DFT results

Formula, Symmetry, System, Theory, Electronic density of states near the Fermi level (within about 0.2 eV) [states/eV per atom], Strain energy Es [meV per atom], Average of the two in-plane principal stresses (tension taken as positive) [GPa]
BC₂V₆, R3̄, -0.5% equibiaxial strain in (0001), GGA-PBEsol, 0.815, 1.011, -2.588